Simulation summary

formula & symmetry & case & theory & remark & result \\
\hline
hafnium nitride HfN & Fm$\bar{3}$m, #225 & randomly located nitrogen vacancy defects (V_N), 12.0 per 100 lattice sites, or 24% of the N sites & PBEsol & - & d$_{min}$(N–N) 3.12 Å; d$_{min}$(N–Hf) 2.16 Å; d$_{min}$(Hf–Hf) 3.06 Å \\
Ru & P6$_{3}$/mmc, #194 & randomly distributed N interstitials, 12.0 per 100 lattice sites & PBEsol & - & d$_{min}$(N–N) 2.56 Å; d$_{min}$(N–Ru) 1.92 Å; d$_{min}$(Ru–Ru) 2.48 Å \\
CoSi & P213 & randomly placed interstitial N atoms, 3.1 per 100 lattice sites & PBEsol & - & d$_{min}$(N–N) 2.82 Å; d$_{min}$(N–Co) 1.81 Å; d$_{min}$(N–Si) 1.69 Å; d$_{min}$(Co–Co) 2.47 Å; d$_{min}$(Co–Si) 2.15 Å; d$_{min}$(Si–Si) 2.37 Å \\
tantalum nitride Ta$_{2}$N & P$\bar{3}$m1, #164 & randomly located nitrogen vacancy defects (V_N), 6.1 per 100 lattice sites, or 18% of the N sites & PBEsol & a cell changed shape, which a film might not allow & d$_{min}$(N–N) 2.96 Å; d$_{min}$(N–Ta) 2.07 Å; d$_{min}$(Ta–Ta) 2.77 Å \\
titanium carbide TiC & Fm$\bar{3}$m, #225 & randomly distributed substitutional N on C sites, 5.8 per 100 lattice sites, or 12% of the C sites & PBEsol & - & d$_{min}$(N–N) 2.97 Å; d$_{min}$(N–C) 2.99 Å; d$_{min}$(N–Ti) 2.11 Å; d$_{min}$(C–C) 2.99 Å; d$_{min}$(C–Ti) 2.08 Å; d$_{min}$(Ti–Ti) 3.01 Å \\
zirconium nitride ZrN & Fm$\bar{3}$m, #225 & randomly located nitrogen vacancy defects (V_N), 2.9 per 100 lattice sites, or 6% of the N sites & PBEsol & - & d$_{min}$(N–N) 3.19 Å; d$_{min}$(N–Zr) 2.20 Å; d$_{min}$(Zr–Zr) 3.12 Å \\
RhAl intermetallic & Pm$\bar{3}$m, #221 & randomly distributed N interstitials, 2.8 per 100 lattice sites & PBEsol & - & d$_{min}$(N–N) 2.63 Å; d$_{min}$(N–Al) 1.79 Å; d$_{min}$(N–Rh) 2.01 Å; d$_{min}$(Al–Al) 2.62 Å; d$_{min}$(Al–Rh) 2.41 Å; d$_{min}$(Rh–Rh) 2.79 Å \\
Cu$_{65}$N$_{35}$ with an amorphous structure & - & melt-quenched & PBEsol & some light atoms bonded to each other; partly a metal with trapped N2 molecules; its elements have begun to separate, so it may depend on the cell's size; not fully relaxed; a learned potential made the glass & closest N···N contact 1.11 Å; minimum N–Cu nearest-neighbour separation 1.77 Å; closest Cu···Cu contact 2.30 Å \\